HSE06 on r²SCAN+rVV10 geometries run on free-standing (-111) slab of monoclinic (P21/c) HfO2 with 2 cation layers, clean surface (remark: this method missed its lab check; the k-mesh can miss a band edge) finished: ionization energy from the bulk VBM averaged over both surfaces = 7.79 eV
r²SCAN+rVV10 run on unsupported 8-cation-layer (101) slab cleaved from ferroelectric o-ZrO2 (Pca21), polar axis [001], coverage of 3 H2O per 37 Å² on each face, with 1 H⁺ per 37 Å² shifted from the positive face to the negative face (remark: not checked against measurements; sensitive to the arrangement of H; the k-mesh can miss a band edge) finished: ionisation energy of the positively polarised face = 5.53 eV, IP on the negative side of the polarization = 5.78 eV, electron affinity χ of the positively poled surface = 1.08 eV, electron affinity E_vac − EC on the side with negative bound polarization charge = 1.33 eV, calculated electronic band gap (counting any surface states) = 4.5 eV
one-shot HSE06 on r²SCAN+rVV10 orbitals and geometries run on substrate-free ultrathin film of anatase-type TiO2 (parent space group I41/amd, (100) orientation, 8 cation layers), 2 by 1 cell, each surface having taken up 7 HF for every 72 Å² (remark: this method missed its lab check; some molecules are loosely bound and turn easily; sensitive to the arrangement of H; the k-mesh can miss a band edge) finished: ionization energy from the bulk VBM averaged over both surfaces = 9.16 eV
one-shot HSE06 on r²SCAN+rVV10 orbitals and geometries run on substrate-free Hf0.5Zr0.5O2 film 6 cation layers thick, cut parallel to the (100) plane of the non-polar Pbcn crystal, Miller indices referred to a 4.9 × 5.7 × 5.2 Å cell, alternating Hf and Zr planes, under +1.5% biaxial strain, clean surfaces (remark: this method missed its lab check; the k-mesh can miss a band edge) finished: ionization energy from the bulk VBM averaged over both surfaces = 8.72 eV